crystal	system	theory	remark	result
InAs/GaSb(001) heterostructure with an interfacial Sb atom replaced by Te	1.33×10¹⁴ atoms/cm²	r²SCAN	-	energy relative to the main interface site (in place of Sb, in the interior of GaSb) 0.18 eV; energy relative to the main interface site (in place of Sb, in the seventh atomic layer of GaSb) 0.17 eV; energy relative to the main interface site (in place of Sb, in the third atomic layer of GaSb) 0.14 eV; energy relative to the main interface site (in place of Sb, in the first atomic layer of GaSb) 0.00 eV
Pt3Te4/6H-SiC(0001)	-	r2SCAN with HSE06 band edges	this method failed its lab check	electron barrier 0.79 eV; hole barrier 2.12 eV
a-Be0.8Hf0.2O1.2/InGaAs2	-	r2SCAN with hybrid band edges	a learned potential made the glass; this method failed its lab check	electron barrier 3.637 eV; hole barrier 3.256 eV
rhombohedral B(01-12)/orthorhombic ScAlN2(010) [wurtzite (10-10)] stack	-	r2SCAN+rVV10	-	work of separation 3.07 J/m²; shortest distance across 1.50 Å; interface dipole 2.69 eV